{"compound": "a C vacancy with added 2 H near the interface of SiO2 on the polar faces of 4H-SiC", "system": "3.8 Å into the 4H-SiC from interface 1, the Si face, (0001), of 4H-SiC against SiO2", "method": "r²SCAN", "remark": "one site in one model; the same calculation in HSE06 missed its lab check", "thermodynamic charge-state transition energy (+2/+1) measured from the valence band top of 4H-SiC [eV]": 0.96, "thermodynamic charge-state transition energy (+1/0) measured from the valence band top of 4H-SiC [eV]": 1.24, "thermodynamic charge-state transition energy (0/-2) measured from the valence band top of 4H-SiC [eV]": 2.51}